Computed values

α-quartz silica (P3121), -2.4% biaxial strain in the (0001) plane
functional: PW91
remark: doubtful
harmonic average of the effective mass of holes over crystal directions: 3.617 m_0

Ba2ZrSnO6 (P4/mmm), +2.4% biaxial strain in the (001) plane, other dimensions held
functional: r²SCAN
harmonic average of the effective mass of holes over crystal directions: 1.447 m_0

ZrGeO4 (R-3m), +1.2% shear strain between [1-100] and [0001]
functional: DFT-LDA
remark: doubtful
harmonic average of the effective mass of holes over crystal directions: 2.422 m_0

orthorhombic germanium selenide, +1.5% uniaxial strain along [001], other dimensions held
functional: DFT-LDA
remark: doubtful: it relaxed to a cell whose proportions differ from the given one's by over 8%
harmonic average of the effective mass of holes over crystal directions: 0.280 m_0
elastic strain energy: 0.503 meV/atom
uniaxial stress (+ tensile, − compressive): 0.696 GPa

HfGeSi2O8 (Pm), +3% biaxial strain in the (010) plane
functional: GGA-PBEsol
harmonic average of the effective mass of holes over crystal directions: 1.774 m_0
elastic strain energy: 21.24 meV/atom
average in-plane stress (tensile positive): 11.59 GPa

MgCdW2O8 (P2), +3.6% uniaxial strain along [001]
functional: MS2
remark: doubtful
harmonic average of the effective mass of holes over crystal directions: 1.827 m_0

Al3As2Sb (P3m1), +1% biaxial strain in the (0001) plane, other dimensions held
functional: WC
remark: doubtful: the gap is so narrow that the bands may be inverted
harmonic average of the effective mass of holes over crystal directions: 0.259 m_0

Zr3Si3N8 (R-3m), on the lattice of Zr3Ge3N8
functional: GLLB-SC
harmonic average of the effective mass of holes over crystal directions: 0.734 m_0